Computed values

Task: estimate the r2SCAN+rVV10 result for rhombohedral TiMn5Ga3Sn in R3m, no. 160.
Answer: ΔEf -0.2 eV per atom

Q: What does r2SCAN+D4 give for monoclinic AgBiS2 in C2, no. 5?
A: The ΔEf is -0.3 eV per atom.
In the lab, AgBiS2 (phase not stated) shows a formation enthalpy of -118.6 kJ/mol, or -0.3073 eV/atom (298 K, EMF).